DFT results

| compound | space group | case | method | remark | result |
|---|---|---|---|---|---|
| A15 V₃Ge | - | Si incorporated on the Ge sublattice, substituted fraction x = 1/8 | GGA-PBEsol | doubtful | near-Fermi-level density of states (DOS, window half-width ≈ 0.4 eV) 1.140 states/eV per atom |
| HfZr3NbN5 | Cm | neutral N vacancy (next to 1 Hf and 5 Zr), 30-atom cell | GGA-PBEsol | - | near-Fermi-level density of states (DOS, window half-width ≈ 0.4 eV) 0.358 states/eV per atom |
| Ge2SiC | P3m1 | - | r2SCAN meta-GGA | - | near-Fermi-level density of states (DOS, window half-width ≈ 0.4 eV) 0.130 states/eV per atom |
| RuCuAg | I4mm | - | GGA-PBEsol | - | near-Fermi-level density of states (DOS, window half-width ≈ 0.4 eV) 0.901 states/eV per atom |
| rhombohedral Si₉C | R3m, #160 | neutral Si vacancy (site 3 of 9), cell size N_atoms = 40 | GGA-PBEsol | - | near-Fermi-level density of states (DOS, window half-width ≈ 0.4 eV) 0.147 states/eV per atom |
| Nb2CN | P-3m1 | neutral B interstitial, 48-atom cell | GGA-PBEsol | - | near-Fermi-level density of states (DOS, window half-width ≈ 0.4 eV) 0.359 states/eV per atom |
| Hf3Zr2N5 | Immm | - | revPBE | - | near-Fermi-level density of states (DOS, window half-width ≈ 0.4 eV) 0.301 states/eV per atom |
| monoclinic NiCo₃MoV | C2, #5 | - | revPBE | - | near-Fermi-level density of states (DOS, window half-width ≈ 0.4 eV) 1.270 states/eV per atom; spin polarization ratio near the Fermi energy -35.71 %; maximum local spin moment 0.962 μB |
| tetragonal Ti₂ZrHfN₄ | I-4m2, #119 | - | GGA-PBE | - | near-Fermi-level density of states (DOS, window half-width ≈ 0.4 eV) 0.417 states/eV per atom |
| monoclinic Ti₂Ta₃C₅ | C2/m, #12 | neutral C vacancy (site 3 of 3), cell size N_atoms = 30 | LAK | - | near-Fermi-level density of states (DOS, window half-width ≈ 0.4 eV) 0.278 states/eV per atom |
| orthorhombic SnSi₃CGe₃ | Pmm2, #25 | In incorporated on the Sn sublattice, substituted fraction x = 1/4 | GGA-PBEsol | - | near-Fermi-level density of states (DOS, window half-width ≈ 0.4 eV) 0.157 states/eV per atom |
| trigonal GaGe₂SbTe₅ | P3m1, #156 | Pb incorporated on the Sb sublattice, substituted fraction x = 1/4 | r²SCAN+rVV10 | - | near-Fermi-level density of states (DOS, window half-width ≈ 0.4 eV) 0.306 states/eV per atom |
| orthorhombic MoW₂NbSe₈ | Pmm2, #25 | - | rev-vdW-DF2 | - | near-Fermi-level density of states (DOS, window half-width ≈ 0.4 eV) 0.275 states/eV per atom |
| monoclinic Pt₄S₂SbSe₅ | Pm, #6 | intermediate defect pair | GGA-PBE | - | near-Fermi-level density of states (DOS, window half-width ≈ 0.4 eV) 0.292 states/eV per atom |
| tetragonal W₂Nb | I4/mmm, #139 | neutral interstitial O atom, cell size N_atoms = 27 | GGA-PBE | - | near-Fermi-level density of states (DOS, window half-width ≈ 0.4 eV) 0.481 states/eV per atom |
| CoNi3Si8 | Pm-3m | neutral Ni-on-Si antisite, 24-atom cell | GGA-PBEsol | - | near-Fermi-level density of states (DOS, window half-width ≈ 0.4 eV) 0.316 states/eV per atom |